Computed values

reaction Co(acac)* → Co* + acac* on Co(0001), acac: acetylacetonate by rev-vdW-DF2 (remark: the saddle has no imaginary mode on a rigid slab) => transition-state Co–O bond length for the bond being broken 2.71 Å, net atomic Bader charges summed over the adsorbate in the transition state -1.04 e, ZPE correction to the forward barrier 0.01 eV